Computed values

Formula; Symmetry; Theory; Result
Bi2Se; P-3m1; r2SCAN+D4; "shear modulus G 18 GPa; tensile modulus 46 GPa"
Ca11Fe2N10; Cm; r2SCAN, with HSE06's ε∞; highest phonon frequency at Γ with the non-analytical term correction 831 1/cm